First-principles data

PBE0-D3(BJ) run on gaseous SnH3(NHtBu) finished: shortest Sn-H distance, centre to ligand = 1.708 Å, longest Sn–H distance from central atom to ligand = 1.719 Å, d_Sn-N (central atom-ligand bond) = 2.032 Å, q_IAO of the central Sn = 0.81 e, QTAIM charge on the central Sn = 1.59 e